Calculations on the (11$\bar{2}$0) surface of w-boron nitride (P6$_3$mc, hexagonal) (12.7 Å thin film) with r2SCAN meta-GGA yield a calculated VBM–CBM gap of 4.56 eV. Measurements on bulk BN (hexagonal, P63/mmc) find a band gap of 5.8 eV (298 K).